Calculated properties

At the r2SCAN meta-GGA level, cubic Al₄Ca₃Pt₄ [#217] shows a Vzz at the Ca nucleus of -3.13 ×10²¹ V/m², an asymmetry parameter of the electric field gradient at Ca of 0.00, a Ca quadrupolar coupling constant CQ (absolute value) of 3.09 MHz, a highest Ca NQR frequency of 0.662 MHz, a Vzz at the Al nucleus of -0.33 ×10²¹ V/m² and an asymmetry parameter of the electric field gradient at Al of 0.00.